Computed values

We ran DFT (r2SCAN) on Mg2PN3 (space group Cmc21) (-1% biaxial strain in the (100) plane) (remark: without LO-TO splitting) and found that its ω_max(Γ) is 1008 cm^-1.

When HfAg2In (space group Fm-3m, #225) is calculated with PET-OMAD-S (machine-learned potential), the average volume per atom is 18.6 A^3/atom.